Computed values

Compound; Case; Theory; Remark; Result
the reaction CH2NH2* → CHNH2* + H* on Si-terminated TaSi2(10-12); -; rev-vdW-DF2; -; "C-H distance in the transition state (breaking bond) 1.58 Å; magnitude of the transition state's imaginary frequency (rigid slab) 995 cm-1; net Bader charge on the adsorbate in the transition state -1.04 e; zero-point correction to the forward barrier -0.16 eV"
gaseous SO2Cl⁺; singlet, cation of: chlorodioxosulfur; ωB97X-D3(BJ); -; zero-point energy 0.292 eV
bare Ru(0001) surface; "reaction Ru(dmbd)(CO)3 → C9H9O3Ru* + H* (by C-H scission; Ru(dmbd)(CO)3 = tricarbonyl(2,3-dimethylbutadiene)ruthenium) at a full inhibitor layer of pyridine (bound by pyridine → pyridine*; 2.5 per nm²), 1.57 nm² cell"; r2SCAN+rVV10; not checked against measurements; "transition-state energy (relative to the separated reactants) 1.13 eV; activation barrier (from the adsorbed state) 1.90 eV; shift of the transition-state energy by the inhibitor (inhibited less uninhibited surface, each at its best site) 4.99 eV; reaction energy (from the separated reactants to the adsorbed products) 0.53 eV"
hydrated C3H8NO2⁺ ion in solution; "singlet, protonated at amine N and carboxyl O; ligand, in any protonation state: β-alaninate"; ωB97M-V/SMD//B3LYP-D4 with 12 explicit outer waters; -; mean total intrinsic atomic orbital charge on the outer waters 0.16 e